{"formula": "alpha-quartz SiO2", "sg": "P3221", "case": "N on O's site next to interstitial H, charge +1, spin 1/2, about C1 symmetry", "xc": "DD-PBE0 on HSE06 geometries", "net spin on all the H atoms [electrons]": 0.05, "net spin on all the N atoms [electrons]": 0.86, "net spin on all the O atoms [electrons]": 0.10, "net spin on all the Si atoms [electrons]": -0.01}
{"formula": "monoclinic HfO₂", "sg": "P2₁/c, monoclinic", "case": "hydrogen at an interstitial site adjacent to a titanium-on-hafnium substitution, 0 charge state, S = 1/2, symmetry close to C1", "xc": "PBEsol on HSE06 geometries", "net spin on all the H atoms [electrons]": 0.01, "net spin on all the Hf atoms [electrons]": 0.06, "net spin on all the O atoms [electrons]": 0.11, "net spin on all the Ti atoms [electrons]": 0.82}
{"formula": "Si2N2O", "sg": "Cmc21", "case": "O on N's site next to interstitial H, charge -1, spin 1/2, about C1 symmetry", "xc": "PBEsol on HSE06 geometries", "remark": "this charge is never the stable one", "net spin on all the H atoms [electrons]": 0.08, "net spin on all the N atoms [electrons]": 0.19, "net spin on all the O atoms [electrons]": 0.22, "net spin on all the Si atoms [electrons]": 0.50}
{"formula": "β-Si₃N₄", "sg": "P6₃/m, hexagonal", "case": "hydrogen at an interstitial site adjacent to a missing nitrogen atom, defect charge +1, S = 1/2, N position (3 × Si, d_avg = 1.73 Å), ~Cs point symmetry", "xc": "r²SCAN on HSE06 geometries", "remark": "this charge is never the stable one", "net spin on all the H atoms [electrons]": 0.21, "net spin on all the N atoms [electrons]": 0.29, "net spin on all the Si atoms [electrons]": 0.50}
{"formula": "monoclinic ZrO₂", "sg": "P2₁/c, monoclinic", "case": "hydrogen at an interstitial site adjacent to hydrogen at an interstitial site, +1 charge state, S = 1/2, symmetry close to C1", "xc": "HSE", "remark": "this charge is never the stable one", "net spin on all the H atoms [electrons]": 0.01, "net spin on all the O atoms [electrons]": 0.29, "net spin on all the Zr atoms [electrons]": 0.69}